First-principles data

* InI3 (indium(III) iodide), atomically thin sheet: LDA E_vac − E_CBM 4.71 eV